* hydroxylated α-cristobalite SiO2(101) (single silanols, 4.9 OH/nm²), band of the Si-O stretch of OH bonded to Si (mixed with the bend of OH bonded to Si; motion of the slab's own bonds; the lower in wavenumber of 2 such; one mode per cell) at the reacting site after the step O-H* + Hf(MeCp)2Me(OMe) → O-Hf(MeCp)Me(OMe)* + MeCpH, simulation cell of 1.6 nm²: rev-vdW-DF2 (remark: not checked against measurements; the product may have lower forms) infrared intensity per cell for polarization perpendicular to the surface 63 km/mol